{"formula": "Ba3ScAlO6", "sg": "Cmcm", "xc": "SevenNet-l3i5 (machine-learned potential)", "atomic volume [Å^3/atom]": 16.2}
{"formula": "ZrV2N", "sg": "#129", "xc": "HSE", "atomic volume [Å^3/atom]": 12.8}
{"formula": "Ag3Cl5", "sg": "C2/m", "case": "+2% uniaxial strain along [010]", "xc": "r²SCAN", "atomic volume [Å^3/atom]": 24.6}
{"formula": "Ti3C2N", "sg": "#71", "case": "under 9 GPa pressure", "xc": "PET-OMat-S (machine-learned potential)", "atomic volume [Å^3/atom]": 9.7}
{"formula": "CsLaPbF6", "sg": "#159", "case": "P3-type order, 100% pairs of dissimilar atoms", "xc": "HSE", "atomic volume [Å^3/atom]": 17.7}
{"formula": "BaSrNi2Sn2", "sg": "#8", "case": "+0.75% equibiaxial strain in (001)", "xc": "GGA-PBEsol", "atomic volume [Å^3/atom]": 25.2}
{"formula": "Sb4N6O", "sg": "#58", "xc": "SevenNet-0 (machine-learned potential)", "atomic volume [Å^3/atom]": 21.8}
{"formula": "Hg5ZnSe5Te", "sg": "#25", "xc": "Stillinger-Weber (force field)", "atomic volume [Å^3/atom]": 28.1}
{"formula": "magnesium sesquicarbide", "sg": "#58", "case": "+1% equibiaxial strain in (001)", "xc": "PET-OMat-S (machine-learned potential)", "atomic volume [Å^3/atom]": 13.0}
{"formula": "HgCdSTe", "sg": "#160", "xc": "r²SCAN", "atomic volume [Å^3/atom]": 30.5}
{"formula": "TiMoCo6", "sg": "#123", "case": "P4/mmm-type order, 67% pairs of dissimilar atoms", "xc": "GGA-PBEsol", "atomic volume [Å^3/atom]": 11.0}
{"formula": "In2Al2B3N7", "sg": "#44", "xc": "GGA-PBEsol", "atomic volume [Å^3/atom]": 9.4}
{"formula": "Pb2MgCdSn2Se6", "sg": "C2", "xc": "PET-OMat-S (machine-learned potential)", "atomic volume [Å^3/atom]": 26.9}
{"formula": "In4STe5", "sg": "#12", "xc": "GGA-PBEsol", "atomic volume [Å^3/atom]": 28.6}
{"formula": "NbIrPb", "sg": "#216", "xc": "HSE", "atomic volume [Å^3/atom]": 20.4}
{"formula": "K4Cd4As2BiSb", "sg": "#107", "xc": "r²SCAN", "atomic volume [Å^3/atom]": 30.3}